Calculated properties

According to r2SCAN+SOC, a neutral vacancy on the Ba sublattice (V_Ba) (3-fold site) in monoclinic Ba₂ZnAsSb (#11) (30-atom cell, from the pure elements) (remark: doubtful: it includes the strain energy of another functional's geometry) has a formation energy E_f of 4.89 eV.
According to r2SCAN+SOC, a (001)-oriented tetragonal MgHfSb surface (#129) (22.0 Å film) has an average DOS within approximately ±0.2 eV of the Fermi level of 0.334 states/eV per atom.
At the PBEsol level, Fe replacing Ir (Fe_Ir) (next to 6 Cu and 6 Ir) in rhombohedral Ir₃Cu₂ (#166) (1 in 21) shows an a of 2.667 Å, a unit cell dimension c of 31.93 Å, a ⟨dNN⟩ (dopant site, 12-fold coordination) of 2.620 Å and a change in average atomic volume of -0.527 %.
According to PBEsol, a neutral S vacancy (next to 1 Hg and 3 Zn) in Hg2ZnSTe2 (Cm) (36-atom cell, from the pure elements) has a formation energy E_f of 1.66 eV.
At the TM level, a (100)-oriented tetragonal MgRu₂Sn₂ surface (#127) (3.7 Å film) (remark: doubtful: it includes the strain energy of another functional's geometry) shows a γ_surf of 1.96 J/m².
At the LDA level, S replacing O (S_O) in cubic Ba₃MgO (#221) (1 in 8) shows an average DOS within approximately ±0.4 eV of the Fermi level of 0.995 states/eV per atom.
According to PBEsol, cubic YScZnIn (#216) has a volume per atom of 21.9 Å3/atom.
According to PBEsol, Cl substituting for O (site 4 of 5) in NaNb3O8 (Pmmn) (1 in 32) has a substitution energy E_sub of 4.00 eV.